We ran DFT-LDA on HfSeCl₂ (R3m) and found that its theoretical minimum direct energy gap is 1.871 eV.
We ran HSE06 hybrid DFT on LuScC₃N₆ (R3) and found that its theoretical minimum direct energy gap is 4.596 eV and its median optical transition energy is 8.234 eV.
When InGaMgO₄ (R3m) (+0.8% (0001) biaxial strain) is calculated with DFT-LDA, the theoretical minimum direct energy gap is 2.338 eV.
We ran rMGGAC on Ag₂MgI₄ (Cmmm) and found that its theoretical minimum direct energy gap is 1.518 eV.
We ran N12-SX on In2SSeTe (Pm) and found that its theoretical minimum direct energy gap is 1.055 eV.
When M'-LuTaO4 (P2/c) (-0.75% biaxial strain in the (010) plane) is calculated with HSE06 hybrid DFT, the theoretical minimum direct energy gap is 6.058 eV.
When BiSbTe (Pnma) is calculated with HSE06 hybrid DFT, the theoretical minimum direct energy gap is 0.418 eV.
When BaSr₃O₈ (Fmmm) ([001] axis strained uniaxially by -3%) is calculated with GW (G0W0 from r2SCAN), the theoretical minimum direct energy gap is 5.060 eV.